DFT results

crystal & symmetry & theory & remark & result \\
\hline
monoclinic TiGeO$_{4}$ & P2$_{1}$/c & r2SCAN with HSE06 band edges & only lower bounds & p-type pinning energy E$_{pin}$(p) − E$_{VBM}$ 1.11 eV; n-type doping limit below the CBM -0.18 eV \\
orthorhombic CoAsS & Pmn2$_{1}$ & r2SCAN with HSE06 band edges & - & p-type pinning energy E$_{pin}$(p) − E$_{VBM}$ -0.73 eV; n-type doping limit below the CBM -0.29 eV \\
rhombohedral Lu$_{3}$ScO$_{6}$ & R-3 & r2SCAN with HSE06 band edges & only lower bounds & p-type pinning energy E$_{pin}$(p) − E$_{VBM}$ 0.51 eV; n-type doping limit below the CBM -0.08 eV \\
tetragonal MgHgSn$_{2}$As$_{4}$ & I-4 & r2SCAN+rVV10 with HSE06 band edges & - & p-type pinning energy E$_{pin}$(p) − E$_{VBM}$ 0.30 eV; n-type doping limit below the CBM -0.64 eV \\
chalcopyrite CuInTe$_{2}$ & - & r2SCAN+rVV10 with HSE06 band edges & - & p-type pinning energy E$_{pin}$(p) − E$_{VBM}$ -0.34 eV; n-type doping limit below the CBM 0.38 eV \\
tetragonal Ba$_{4}$Bi$_{2}$O & I4mm & r2SCAN+rVV10 with HSE06 band edges & - & p-type pinning energy E$_{pin}$(p) − E$_{VBM}$ -0.46 eV; n-type doping limit below the CBM -0.69 eV \\
rhombohedral CdGa$_{4}$As$_{4}$Se & R3m & r2SCAN with HSE06 band edges & - & p-type pinning energy E$_{pin}$(p) − E$_{VBM}$ -0.10 eV; n-type doping limit below the CBM -0.31 eV \\
monoclinic BaPd(PO$_{4}$)$_{2}$ & C2/m & r2SCAN with HSE06 band edges & - & p-type pinning energy E$_{pin}$(p) − E$_{VBM}$ 0.05 eV \\
cubic Sr$_{6}$ZrO$_{8}$ & Fm-3m & r2SCAN with HSE06 band edges & - & p-type pinning energy E$_{pin}$(p) − E$_{VBM}$ 1.38 eV; n-type doping limit below the CBM -0.07 eV \\
orthorhombic BaTb$_{2}$S$_{4}$ & Pnma & r2SCAN+rVV10 with HSE06 band edges & - & p-type pinning energy E$_{pin}$(p) − E$_{VBM}$ -0.17 eV; n-type doping limit below the CBM -1.00 eV \\
rhombohedral RhTe$_{6}$I$_{3}$ & R-3c & r2SCAN+rVV10 with HSE06 band edges & - & p-type pinning energy E$_{pin}$(p) − E$_{VBM}$ -0.02 eV \\
tetragonal Zr$_{3}$SiO$_{8}$ & I-42m & r2SCAN with HSE06 band edges & only lower bounds & p-type pinning energy E$_{pin}$(p) − E$_{VBM}$ 1.58 eV; n-type doping limit below the CBM 0.40 eV \\
kesterite Ag$_{2}$ZnGeSe$_{4}$ & - & r2SCAN with HSE06 band edges & - & p-type pinning energy E$_{pin}$(p) − E$_{VBM}$ 0.08 eV; n-type doping limit below the CBM 0.18 eV \\
pyrite-type SnO$_{2}$ & - & r2SCAN with HSE06 band edges & - & p-type pinning energy E$_{pin}$(p) − E$_{VBM}$ 1.26 eV; n-type doping limit below the CBM -2.34 eV \\
monoclinic B$_{4}$C & Cm & r2SCAN with HSE06 band edges & - & p-type pinning energy E$_{pin}$(p) − E$_{VBM}$ -0.58 eV; n-type doping limit below the CBM 2.33 eV \\
ullmannite-type IrSbSe & P2$_{1}$3 & r2SCAN with HSE06 band edges & - & p-type pinning energy E$_{pin}$(p) − E$_{VBM}$ -0.14 eV; n-type doping limit below the CBM -0.27 eV \\